(101) α-cristobalite SiO2 bearing 4.9 CH3 groups bonded to Si per nm², etch step (*O)3Si(CH3) + HF(g) + NH3(g) → (*O)3SiF + CH4(g) + NH3(g) (HF replacing CH3, with NH3 as the proton's relay), 1.63 nm² slab model | r²SCAN+rVV10 (remark: charges from the smooth valence density) | net Bader charge on the Si atom involved in the reaction at the transition state 3.21 e | net Bader charge on the C atom involved in the reaction at the transition state -0.47 e | net Bader charge on the F atom involved in the reaction at the transition state -0.87 e | net Bader charge on the N atom involved in the reaction at the transition state -1.25 e
F/NH-terminated β-Si3N4(0001) (6.0 F/nm², 6.0 NH/nm²), etch step (*N)SiF3 + H2O(g) → *NH + SiF3(OH)(g) (H2O breaking the last Si-N back bond; once the site has reacted with 2 HF), 1.50 nm² slab model | r²SCAN+rVV10 (remark: charges from the smooth valence density) | net Bader charge on the Si atom involved in the reaction at the transition state 3.25 e | net Bader charge on the N atom involved in the reaction at the transition state -2.16 e | net Bader charge on the O atom involved in the reaction at the transition state -1.35 e | net Bader charge on the H atom involved in the reaction at the transition state 0.54 e